Compound  Symmetry  System  Functional  Remark  Surface energy [J/m2]
(110) MgAg8Sn2 surface  C2/m  slab thickness = 7.9 Å  MS-B86bl  doubtful: it includes the strain energy of another functional's geometry  0.91